Within r2SCAN on r2SCAN+rVV10 geometries, an Al atom (in C6H14AlO2; bonded to 2 O, and to 3 O of the surface) of the adsorbed product of the step O-H* + Al(OiPr)3 → O-Al(OiPr)2* + iPrOH on hydroxylated α-Al$_{2}$O$_{3}$(0001) (15.3 bridging OH/nm²) (adsorbed at an areal density of 0.73/nm²) (remark: the product may have lower forms) is found to have a net Bader charge of the aluminum atom in the ground state of 2.50 e, a Bader charge on Al in the core-hole state, including the charge of the hole of 2.94 e and a number of electrons gained by the adsorbate on core-hole formation from Bader analysis, which overestimates the charge transfer of 0.31.
An O atom (bonded to 1 In and 3 Zn; 2.86 Å from the defect) at an O vacancy holding one H (charge -1; as H on metal; the missing O was bonded to 1 Ga and 3 Zn; nearest metals Zn at 1.6 Å, Zn at 1.8 Å, Ga at 1.9 Å, Zn at 2.0 Å and In at 3.4 Å) in InGaZnO$_{4}$ with an amorphous structure was studied in LAK on r2SCAN geometries (remark: such values missed their lab check; a learned potential made the glass; metals trap two of the electrons, and in HSE06 such forms are almost never as stable as charge +1), where its ¹⁷O C_Q equals -1.83 MHz.
A Zn atom (bonded to 4 O; 3.54 Å from the defect) at an O vacancy holding two H (charge 0; as two H on metals; the missing O was bonded to 2 Ga and 1 Zn; nearest metals Ga at 1.7 Å, Ga at 2.0 Å, Zn at 2.4 Å, Zn at 3.0 Å and Zn at 3.3 Å) in amorphous Ga-Zn oxide (Ga:Zn = 1:1) was studied in LAK on r2SCAN geometries (remark: such values missed their lab check; a learned potential made the glass), where its ⁶⁷Zn quadrupolar coupling constant C_Q equals 25.6 MHz.
Mg 6-mer on clean Si(100) reconstructed p(2×2) with buckled dimers (without surface reaction) was studied in HSE06+D3(BJ)//r2SCAN+rVV10 (remark: the same calculation in r2SCAN+rVV10 missed its lab check; may include a change of the surface itself; an atom lies within the surface; the program warned about an electronic state), where its E$_{upright}$/heaped − E$_{flat}$ equals 0.76 eV.
Pca2₁ HfO$_{2}$ with 3.12% Y on cation sites and 1.56% H on anion sites (zero external stress, random alloy modelled by one Hf$_{31}$YO$_{63}$H SQS) was studied in r2SCAN+rVV10 (remark: not checked against measurements), where its lattice constant a equals 5.235 Å, its unit-cell dimension along the b axis equals 5.025 Å and its c-axis lattice parameter equals 5.054 Å.
the elementary step cyclo[CCCHCHCHCH]* → cyclo[CCCCHCHCH]* + H* on C54-type TiSi$_{2}$(131) with mixed Si/Ti termination (lattice setting a < b < c) was studied in optB88-vdW//rev-vdW-DF2 (remark: not checked against measurements), where its reaction energy at infinite separation of the adsorbed species equals 0.72 eV.
Within HSE06, N on O's site next to Ta on Hf's site in HfZrO4 (space group Pc) (polar orthorhombic phase, Hf and Zr in alternate (001) planes, charge -1, spin 1/2, on the O site with 2 Hf and 2 Zr at a mean 2.19 Å, about C1 symmetry, nucleus: Zr with 7 O at 2.04 to 2.25 Å, 3.46 Å from the atom with the most spin) (remark: hardly checked against measurements for such a metal; the isotropic part is numerically unsure by about 3 MHz; the isotropic part lacks core polarization) is found to have a smallest-magnitude principal value of the ⁹¹Zr hyperfine tensor of -11.1 MHz, an intermediate-magnitude principal value of the ⁹¹Zr hyperfine tensor of -12.2 MHz and an A(⁹¹Zr) principal value (largest in magnitude) of -13.2 MHz.
Within r2SCAN, a Mo atom (bonded to 1 C at 2.20 Å, 1 Si at 2.58 Å and 8 Mo at 2.58 to 3.19 Å; bonded to the added C; in the electrode's outer plane) at C on O's site (1.4 Å outside the electrode's outer plane) in a stack of a-SiO$_{2}$ between two Mo(110) contacts (1.8 extra O/nm²) (remark: one small model of the interface; the stack has a lower, rebuilt form) is found to have a ground-state net Bader charge on the molybdenum atom of 0.34 e.
Within optB88-vdW//rev-vdW-DF2, SiI$_{3}$N(C(CH$_{3}$)(NCH$_{3}$))(CH$_{3}$) adsorbed on Ni/Si-terminated NiSi(010) (axes b < a < c) (remark: the same calculation in rev-vdW-DF2 missed its lab check; a lower, chelated state may have been missed) is found to have a surface binding energy of the adsorbate, E$_{b}$ (negative if bound) of -2.01 eV and an E$_{form}$ relative to CH$_{4}$, NH$_{3}$, SiH$_{4}$, HI and H$_{2}$ gases of -0.32 eV.
Al on Si's site in Pd2Si (space group P-62m) (the lowest of the inequivalent sites) was studied in optB86b-vdW on r2SCAN geometries (remark: not checked against measurements), where its solution energy of Al relative to bulk Al and bulk Si equals -0.45 eV.
The band of the antisymmetric C-H stretch of CH3 bonded to N (the lower in wavenumber of 2 such; one mode per cell) at the reacting site after the step SiMe3(NMe2) → SiMe3* + NMe2* on clean monoclinic ZrO$_{2}$($\bar{1}$11) surface (cell covering 1.3 square nanometres) was studied in PBEsol (remark: not checked against measurements; the product may have lower forms), where its per-cell infrared absorption intensity for light polarized normal to the surface equals 10 km/mol.
NbP (space group I4$_{1}$md) (NbAs-type crystal, [001] tensile test, cell otherwise free to relax) was studied in r2SCAN, where its interatomic distance of the most elongated Nb-P neighbor pair at 12.5% strain in tension equals 2.645 Å, its interatomic distance of the most elongated Nb-P neighbor pair at 15% strain in tension equals 2.671 Å, its interatomic distance of the most elongated Nb-P neighbor pair at 17.5% strain in tension equals 2.700 Å, its interatomic distance of the most elongated Nb-P neighbor pair at 20% strain in tension equals 2.731 Å, its interatomic distance of the most elongated Nb-P neighbor pair at 22.5% strain in tension equals 2.765 Å and its interatomic distance of the most elongated Nb-P neighbor pair at 25% strain in tension equals 2.803 Å.
Within r2SCAN with semicore states, an O atom (bonded to 4 In at 2.10 to 2.26 Å) in amorphous In-Zn oxide (In:Zn = 2:1) (defect-free, quenched sample 3) (remark: such values missed their lab check; a learned potential made the glass) is found to have a ¹⁷O C_Q of -1.68 MHz.
Within HSE06-D3(BJ)//r2SCAN+rVV10 with a ωB97M-V cluster correction, the reaction N-H* + SiH2Me2 → N-SiHMe2* + H2 (first ligand exchange) on β-Si$_{3}$N$_{4}$(0001) surface with 6.0 NH$_{2}$/nm² and 6.0 NH/nm² (calculated in a cell of 1.50 square nanometers) (remark: not checked against measurements) is found to have an initial-state adsorption energy ΔE$_{ads}$ (negative if energetically favourable) of -0.39 eV, a reaction energy from separated reactants to separated products of -0.78 eV, an E(adsorbed products before desorption) − E(separated reactants) of -0.85 eV and a volatile by-product desorption energy of 0.07 eV.
Within rev-vdW-DF2, the reaction Hf(N(CH3)2)2(NH3)(Cp)* → Hf(N(CH3)2)(NH3)(Cp)* + N(CH3)2* on Hf/N-terminated HfN(100) (remark: this method puts whole depositions too far uphill) is found to have a reaction energy at infinite separation of the adsorbed species of 0.12 eV.
TiAl$_{3}$ (space group I4/mmm) (D022 structure, [110] tensile loading, all other stress components relaxed to zero) was studied in RPBE (remark: the same calculation in r2SCAN missed its lab check), where its ideal strength in tension (first peak of the true stress vs. strain curve) equals 18.2 GPa.